Computed values

argutite (GeO2), silicon-vacancy pair (Si_Ge–Vac_O), charge +1, spin 1/2, about C2v symmetry, nucleus: Ge with 6 O at 1.88 to 1.93 Å, 3.41 Å from the atom with the most spin | r²SCAN on HSE06 geometries (remark: this charge is never the stable one) | CQ(⁷³Ge) 16.2 MHz | spin density integrated over the atom's Voronoi cell 0.021 electrons